Calculated properties

## As2 P1 Sc6 Se3 [No. 12]
HISS+SOC results
average volume per atom: 19.8 Å³/atom

## Pt1 Rh2 W3 [No. 156]
mBEEF results
average volume per atom: 14.7 Å³/atom